Computed values

With MACE-MPA-0 (machine-learned potential), we obtain for Ta2Mo3Ni (space group R-3m) a lowest optical phonon frequency at Γ (imaginary shown as negative) of 77.22 cm^-1.

With r²SCAN+SOC, we obtain for monoclinic Nb2MoTaTi2C6 (space group C2) a formation energy per atom of -0.74 eV atom⁻¹.

With SCAN, we obtain for trigonal RuInLiH6 (space group P312) a calculated minimum direct energy gap of 2.389 eV.

With PET-MAD-S 1.6 (machine-learned potential), we obtain for famatinite Cu3SbS4 (ε_biax = +2.4% in the (100) plane) a strain energy Es of 5.191 meV/atom and a mean in-plane stress σ∥ (positive = tensile) of 1.785 GPa.